First-principles data

With HSE06 hybrid DFT, we obtain for MnSiN₂ [Pmc2₁] a calculated least direct gap of 3.59 eV.